DFT results

According to PBEsol, IrCsTe2 [R-3m, rhombohedral] (uniaxial strain ε = +1.5% along [0001]) has a total energy per atom referenced to zero strain of 0.952 meV/atom and a uniaxial stress (tension positive) of 0.679 GPa.